DFT results

a (110) superlattice of perovskite SrTiO3 and SrZrO3, 2 and 2 cation planes in turn, stress-free, space group Pc, pseudocubic axes a ≤ b | PBEsol (remark: not checked against measurements; the cell is polar, so this may be a frozen ferroelectric's response; omits the quantum motion that keeps real SrTiO3 non-polar) | ionic polarization calculated from formal charges 13.2 μC cm⁻²
anatase polymorph of TiO<sub>2</sub> with substitution of 1 Ti by Lu and 1 O by F in every 16 formula units, stress-free, lowest-energy arrangement identified | r2SCAN+rVV10 (remark: this method missed its lab check; the rutile cell can't hold a distortion that may lower it; these methods wrongly put other TiO2 phases below rutile) | energy relative to rutile 4.4 meV per formula unit
Mn diffusion along the Σ3 (111)[1-10] symmetric tilt grain boundary in bcc Mo | PBEsol (remark: the same calculation in r2SCAN missed its lab check) | ΔE<sub>seg</sub> (reference: most stable solute site in bulk Mo, negative = segregation favored) -1.13 eV
pre-reactive complex of the abstraction ScCl<sub>3</sub> + GeH<sub>3</sub> → ScCl<sub>2</sub> + GeH<sub>3</sub>Cl in the gas phase, spin doublet | PW6B95-D3(BJ)//ωB97X-D3(BJ) (remark: not checked against measurements) | enthalpy at 298 K with respect to the infinitely separated reactants -51.0 kJ mol⁻¹